Ni₂Pt, (001)-oriented slab, ≈11-Å-thick layer by DFT (PBEsol) => lattice parameter along the a axis 3.631 Å, lattice constant b 3.631 Å, average distance from each atom to its closest neighbor 2.499 Å, z_max − z_min of the atomic positions 9.033 Å
CoNa₂Se₂ (Ibam, No. 72) by DFT (PBEsol) (remark: not the ground state) => lattice parameter along the a axis 6.399 Å, lattice constant b 11.90 Å, length of lattice vector c 5.718 Å
Al₂In₃AsSb₄ (C2, No. 5) by r2SCAN meta-GGA => lattice parameter along the a axis 6.303 Å, lattice constant b 31.55 Å, length of lattice vector c 4.447 Å
In2Ga2As3Sb (Fmm2), Sn substituting for Sb, 1 in 4 by r2SCAN meta-GGA => lattice parameter along the a axis 8.389 Å, lattice constant b 8.500 Å, length of lattice vector c 12.14 Å, average distance from the dopant site to its 4 nearest neighbors 2.682 Å, volume change per atom 0.053 %
Ga₂In₆As₅Sb₃ (Cm, No. 8), Sn incorporated on the Sb sublattice (site 2 of 3), 1 out of 6 by r2SCAN meta-GGA => lattice parameter along the a axis 28.75 Å, lattice constant b 4.337 Å, length of lattice vector c 7.574 Å, average distance from the dopant site to its 4 nearest neighbors 2.680 Å, volume change per atom -0.121 %
rhombohedral indium oxide, Sc incorporated on the In sublattice, 1 out of 16 by r2SCAN meta-GGA => lattice parameter along the a axis 5.496 Å, length of lattice vector c 14.55 Å, average distance from the dopant site to its 6 nearest neighbors 2.144 Å, volume change per atom -0.495 %
GdInO3 (P63cm), Ag substituting for In, 1 in 6 by DFT (PBEsol) => lattice parameter along the a axis 6.355 Å, length of lattice vector c 12.17 Å, average distance from the dopant site to its 5 nearest neighbors 2.123 Å, volume change per atom -0.359 %
Ir₆RuCr (P4/mmm, No. 123), Co incorporated on the Ir sublattice (site 1 of 2), 1 out of 24 by r2SCAN meta-GGA => lattice parameter along the a axis 5.393 Å, length of lattice vector c 3.814 Å, average distance from the dopant site to its 12 nearest neighbors 2.682 Å, volume change per atom -0.552 %
V₂WTaC₄ (P2/m, No. 10), Mo incorporated on the W sublattice, 1 out of 4 by r2SCAN meta-GGA => lattice parameter along the a axis 5.228 Å, lattice constant b 3.047 Å, length of lattice vector c 5.260 Å, average distance from the dopant site to its 6 nearest neighbors 2.191 Å, volume change per atom 0.043 %
Ti₂ZrN (Cmmm, No. 65), Hf incorporated on the Ti sublattice, 1 out of 18 by r2SCAN meta-GGA => lattice parameter along the a axis 4.673 Å, lattice constant b 8.535 Å, length of lattice vector c 3.066 Å, average distance from the dopant site to its 2 nearest neighbors 2.150 Å, volume change per atom 0.960 %
BaMgCuAs2 (I-4m2) by r2SCAN meta-GGA => lattice parameter along the a axis 4.217 Å, length of lattice vector c 12.97 Å
SnAuNi₄ (C2/m, No. 12) by r2SCAN meta-GGA => lattice parameter along the a axis 8.322 Å, lattice constant b 3.602 Å, length of lattice vector c 5.528 Å, ρ_calc 11.63 g/cm3, average distance from each atom to its closest neighbor 2.577 Å, average nearest-neighbor distance around Au (CN = 12) 2.654 Å